{"formula": "CuAl", "sg": "Pm3̄m, no. 221", "case": "at the lattice parameters of NiAl", "xc": "rSCAN", "density of states within about 0.2 eV of the Fermi energy [states/eV per atom]": 0.254, "average band velocity magnitude at EF [10⁵ m/s]": 9.012}
{"formula": "L12 Ni3Sn", "sg": "Pm-3m", "case": "+1% biaxial strain in the (001) plane", "xc": "MS2", "remark": "doubtful: the average over energy may be far from the value at the Fermi level itself, and can even change the other way", "density of states within about 0.2 eV of the Fermi energy [states/eV per atom]": 0.660}
{"formula": "Ni₅Al", "sg": "P4/mmm, no. 123", "xc": "r²SCAN", "average volume per atom [A^3/atom]": 10.9}
{"formula": "La₂HfRh₄Pb₃", "sg": "P4̄m2, no. 115", "xc": "PET-MAD-S 1.6 (machine-learned potential)", "B0 [GPa]": 109}